DFT results

Within r2SCAN-L, the point defect Sb(Si)[0] in Ni9SiSb2 in P4/mmm (48-atom cell, chemical potentials of the pure elements) (remark: doubtful: it includes the strain energy of another functional's geometry) is found to have a formation energy of 1.52 eV. The point defect Cd(Ni) in NiInO3 in R3c (sublattice concentration 1/8) was studied in r2SCAN (remark: doubtful), where its total magnetic moment per cell equals 6 Bohr magnetons. The point defect Pd(Nb)[0] in Pd5Nb4 in I4/mmm (27-atom host supercell, Pd-rich regime) was studied in r2SCAN+SOC (remark: doubtful: it includes the strain energy of another functional's geometry), where its formation energy equals -0.78 eV. CaCo2P2 in P4/nmm was studied in HISS, where its calculated E_g equals 0.00 eV. Within r2SCAN, Al5Rh6Mn in Cmmm is found to have a density of electronic states g(E) within roughly 0.4 eV on either side of the Fermi level of 0.196 states/eV per atom, a spin polarization around the Fermi energy of 15.21 % and a maximum local spin moment of 4.027 Bohr magnetons. Within BEEF-vdW, the point defect V(Pd)[0] (site 1 of 4) in Tl9Pd13 in P-3m1 (44-atom host supercell, Tl-rich regime) (remark: doubtful: it includes the strain energy of another functional's geometry) is found to have a formation energy of 0.66 eV. Within r2SCAN+SOC, InCu2Lu2(101) in P4/mbm (9.8 Å thick) (remark: doubtful: it includes the strain energy of another functional's geometry) is found to have a surface energy of 1.46 J/m^2. The point defect Pb(In) (site 3 of 3) in ordered In0.75Ga0.25Se in Cm (sublattice concentration 1/12) was studied in LDA (remark: doubtful: it includes the strain energy of another functional's geometry), where its ΔE_sub equals 1.19 eV. Al8Ni4Co3Mn in I4/mmm was studied in rVV10, where its mixing enthalpy with respect to P4/mmm MnNiAl2 and P4/mmm CoNiAl2 equals 2.759 meV atom⁻¹, its Hill-averaged Poisson ratio equals 0.267, its longitudinal acoustic velocity (polycrystalline average) equals 6.999 km/s, its polycrystalline shear wave velocity equals 3.945 km/s and its Debye temperature (elastic) equals 570.4 K. A neutral In vacancy (site 3 of 4) in In7NP6 in Imm2 (28-atom cell, from the pure elements) was studied in SCAN+rVV10 (remark: doubtful: it includes the strain energy of another functional's geometry), where its formation energy equals 4.67 eV. Within PBEsol, the point defect Co(Si) in VSi2 in P3_212 (sublattice concentration 1/18) is found to have a ΔE_sub of 1.33 eV. ordered InSn0.5Si0.5O3 in P31m was studied in DD-r2SCANH, where its energy at which optical absorption first reaches 10 per micrometre equals 4.997 eV, its reflectance at 589 nm equals 8.385 %, its real part of the complex refractive index at 589 nm equals 1.815, its extinction coefficient k at 589 nm equals 0.000, its real part of the complex refractive index at 193 nm equals 2.048 and its extinction coefficient k at 193 nm equals 0.389. A nanosheet of SnNi5Se2 in I4/mmm (1L nanosheet) was studied in TM, where its density of electronic states g(E) within roughly 0.2 eV on either side of the Fermi level equals 0.612 states/eV per atom. In5Al2NP6 in Cm was studied in PBEsol, where its compression modulus equals 78 GPa. The point defect Zn(Li) in Bi2AcLi2K in P-3m1 (sublattice concentration 1/8) was studied in rev-vdW-DF2 (remark: doubtful: it includes the strain energy of another functional's geometry), where its ΔE_sub equals 0.95 eV. Within OFR2, a neutral Au vacancy (8-fold site) in Sr4Au3Bi in I4/mmm (32-atom cell) is found to have a density of electronic states g(E) within roughly 0.4 eV on either side of the Fermi level of 0.526 states/eV per atom.